First-principles data

r2SCAN+rVV10 run on Hf2Ni2GaBi in I-42d, (100) surface, 8.5 Å film finished: ionization energy = 4.12 eV
r2SCAN run on Cs2NaVO4 in P2_1/m, (010) facet, 12.3 Å film finished: ionization energy = 5.29 eV
HISS run on ordered Rb0.5Li0.5Br in P4/nmm, (001) facet, 9.6 Å film finished: ionization energy = 6.86 eV
MS-B86bl run on SrOsO3 in C2/m, (001) surface, 16.4 Å film finished: ionization energy = 3.92 eV